First-principles data

RPBE predicts that the (021) Hf₂ZrO surface [Cc, No. 9] has an E_ads(N) from RPBE of -3.04 eV.
RPBE predicts that the (10-17) Y₂Hf₂N₃ surface [R-3m, No. 166] has an E_ads(N) from RPBE of -2.58 eV, a NH₂ adsorption energy (RPBE) of -1.38 eV and a DFT-RPBE adsorption energy of atomic nitrogen minus that of NH₂ of -1.20 eV.
DFT (r2SCAN) gives the (001) Cu₃Nb₂O₈ surface [P-1, No. 2] (slab: large) a fluorine adsorption energy calculated with the r²SCAN functional of 0.717 eV.
DFT (r2SCAN) gives Sc₄TaN₅ [I4/m, No. 87] a formation energy per atom of -2.0 eV per atom.
DFT (r2SCAN) predicts that the (0001) Sn₅Te₆ surface [R-3m, No. 166] has a WF of 5.1 eV.
DFT (r2SCAN) predicts that the (111) Mn₄Fe₃Al surface [C2/m, No. 12] has a γ_surf of 2.1 J/m^2.
r2SCAN+rVV10 predicts that AgCdInS₃ [C222, No. 21] has a formation energy per atom of -0.6 eV per atom.
r2SCAN+U gives RbFeF₄ [P4/mmm, No. 123] a density of 3.71 g/cm³ and a ΔE vs. competing phases of 18 meV per atom.